At the DFT-r2SCAN level, the (111) surface of Ni6Zn2C in Fm-3m (8.3 Å film) shows a surface energy of 2.1 J/m².
At the r2SCAN+SOC level, a (0 1 0)-oriented surface of HfTiSi in Pnma, orthorhombic (thickness t = 7.3 Å) (remark: doubtful: it includes the strain energy of another functional's geometry) shows a surface energy of 2.3 J/m².
According to MEAM (force field), a (1 0 0)-oriented surface of MoPd3 in I4/mmm, tetragonal (thickness t = 5.7 Å) has a surface energy of 2.0 J/m².
At the DFT-r2SCAN level, a (10-11)-oriented surface of Ti2V2W3 in R-3m, rhombohedral (thickness t = 7.5 Å) shows a surface energy of 2.6 J/m².